- TaCoRh (space group C2/m, #12): DFT-PBEsol lowest optical phonon at the zone centre (negative if imaginary) 106.9 cm⁻¹
- ordered Mg0.8Zn0.2Se (space group R3m, #160), in the Mg4ZnS5 lattice: hybrid DFT (HSE06) lowest optical phonon at the zone centre (negative if imaginary) 21.58 cm⁻¹
- NbPtZn (space group Cmcm, #63): DFT-PBEsol lowest optical phonon at the zone centre (negative if imaginary) 79.42 cm⁻¹
- AcKSe2 (space group R-3m, #166), biaxially strained by -1% in the (0001) plane: DFT (r2SCAN) lowest optical phonon at the zone centre (negative if imaginary) 86.33 cm⁻¹, mean electronic relative permittivity 4.506, long-wavelength refractive index (mean over directions) 2.123, birefringence (extraordinary less ordinary index) -0.232
- CdGa2GeAs4 (space group I-42m): MACE-MPA-0 (machine-learned potential) lowest optical phonon at the zone centre (negative if imaginary) 51.00 cm⁻¹
- CaNi2Si (space group Pmmn, #59): hybrid DFT (HSE06) lowest optical phonon at the zone centre (negative if imaginary) 100.0 cm⁻¹
- ordered InSb0.5P0.5 (space group P-4m2, #115): PET-MAD-S 1.6+D3(BJ) (machine-learned potential) lowest optical phonon at the zone centre (negative if imaginary) 53.30 cm⁻¹, mean lattice thermal conductivity at 300 K 14.10 W/(m K), lattice thermal conductivity across the c axis at 300 K 15.19 W/(m K), lattice thermal conductivity along the c axis at 300 K 11.92 W/(m K), mean lattice thermal conductivity at 300 K with a single isotope of each element 14.17 W/(m K)
- In2Ga2S5Se (space group C2, #5), uniaxial [100] strain of -4.5%, laterally clamped: DFT-PBEsol lowest optical phonon at the zone centre (negative if imaginary) 56.73 cm⁻¹